Computed values

* am-InGaZnO4, O atom (neighbours Ga at 1.83 Å (which has 4 O), Ga at 1.92 Å (4 O), In at 2.28 Å (4 O); 2.8 Å from the defect) at an O vacancy (charge 0; the missing O was bonded to 2 In and 2 Ga; nearest metals In at 1.6 Å, Ga at 2.0 Å, Ga at 2.4 Å, In at 2.6 Å and Zn at 2.9 Å), broadening of 1 eV, energy axis shifted so the ZnO peak matches experiment: LAK with a full core hole on r2SCAN geometries (remark: not checked against measurements; a learned potential made the glass) O K-edge XANES peak height (absolute cross section, peak 1 of 3) 0.72 Mb, cross section at the 2nd of 3 maxima in the O K-edge NEXAFS 0.78 Mb, σ_peak (O K-edge XAS, peak 3 of 3) 0.63 Mb